Calculated properties

With r2SCAN, we obtain for Nb2RuB2 (P4/mnc) a Δa/a (%) per 1% ΔV/V of 0.33 and a % change in c per 1% change in cell volume of 0.35.

Calculations on cubic lithium cesium molybdate with r2SCAN yield a maximum clamped-ion Pockels coefficient of 1.03 pm/V and a refraction index of 1.57.

Calculations on CdI2-type platinum(IV) oxide with r²SCAN+rVV10 yield a ΔE$_{hull}$ of 69 meV/atom, a crystal binding energy relative to isolated atoms of 4.54 eV per atom, a D$_{calc}$ of 11.1 g/cm^3 and a ΔH$_{f}$ (incl. SOC) of -0.628 eV per atom. As measured, it has a density of 10.2 g/cm³. As measured, PtO2 (phase not stated) has a formation enthalpy of -134 kJ/mol (298 K).

Calculations on β-K2SO4-type thallium(I) selenate with r2SCAN yield a dν/dP of the highest-wavenumber mode of 1.4 cm-1/GPa, a mode gamma of the highest-energy phonon of 0.04 and a B of 23 GPa.

Calculations on p-type carriers in GeP$_{2}$S$_{6}$ (R3) with r²SCAN + SOC (remark: The undoped crystal's own electrons and holes change the coefficient by 10 μV/K or more up to 10¹⁸ per cm³ at 900 K, and the second set's often at heavier doping and lower temperature too. Those values hang on the gap, and on giving electrons and holes the same relaxation time. r2SCAN usually makes a gap too narrow. HSE06 gives these bands a gap of 1.79 eV) yield a Seebeck coefficient S at T = 300 K and doping concentration 1e+18 cm⁻³ of 733 μV K⁻¹, a Seebeck coefficient S at T = 300 K and doping concentration 1e+19 cm⁻³ of 535 μV K⁻¹, a Seebeck coefficient S at T = 300 K and doping concentration 1e+20 cm⁻³ of 338 μV K⁻¹ and a Seebeck coefficient S at T = 300 K and doping concentration 1e+21 cm⁻³ of 149 μV K⁻¹.

With r²SCAN+U and HSE06, we obtain for TiNiY$_{2}$O$_{6}$ (P2$_{1}$/c) a wavenumber of the most intense infrared band of 373 cm-1, an integrated IR intensity (strongest peak) of 1553 km/mol, a total infrared absorption intensity of 10865 km/mol and a maximum polar-mode LO frequency ω$_{LO}$ of 716 cm-1.

With r²SCAN + SOC, we obtain for p-type carriers in pyrite-type zinc dioxide a Seebeck coefficient S at T = 300 K and doping concentration 1e+18 cm⁻³ of 625 μV K⁻¹, a Seebeck coefficient S at T = 300 K and doping concentration 1e+19 cm⁻³ of 428 μV K⁻¹, a Seebeck coefficient S at T = 300 K and doping concentration 1e+20 cm⁻³ of 236 μV K⁻¹ and a Seebeck coefficient S at T = 300 K and doping concentration 1e+21 cm⁻³ of 84 μV K⁻¹.

Calculations on Zr$_{4}$Sr$_{3}$BaO$_{12}$ (Pm) (T/K = 300) with r2SCAN yield a 3rd-order/2nd-order force ratio in percent for thermal displacements with classical statistics of 14, a percentage of the inverse lifetime of heat-carrying phonons due to four-phonon collisions of 13 and a 100 × κ$_{C}$/(κ$_{P}$ + κ$_{C}$) of 26.

With r²SCAN+U, we obtain for ramsdellite manganese(IV) oxide (Pnma) a net spin moment of 0.00 μB per atom.

With r2SCAN, we obtain for Be$_{17}$Ca$_{12}$O$_{29}$ (F$\bar{4}$3m) (remark: without LO-TO splitting) a highest phonon wavenumber at q = 0 (without LO–TO splitting) of 1050 cm-1.

With r2SCAN, we obtain for IrSiS (P2$_{1}$/c) (T/K = 600) a wavenumber below which modes carry 50% of the heat in a polycrystal with 100 nm grains of 85 cm-1 and a wavenumber below which modes carry 90% of the heat in a polycrystal with 100 nm grains of 137 cm-1.

Calculations on holes in ScNbCo2Bi2 (Pmn21) with r²SCAN + SOC (remark: The undoped crystal's own electrons and holes change the coefficient by 10 μV/K or more up to 10¹⁹ per cm³ at 900 K, and the second set's often at heavier doping and lower temperature too. Those values hang on the gap, and on giving electrons and holes the same relaxation time. HSE06 gives these bands a gap of 1.01 eV) yield a peak thermoelectric power factor per relaxation time at 300 K of 6.3 ×10¹⁰ W/(m K² s), a peak thermoelectric power factor per relaxation time at 600 K of 18 ×10¹⁰ W/(m K² s) and a peak thermoelectric power factor per relaxation time at 900 K of 31 ×10¹⁰ W/(m K² s).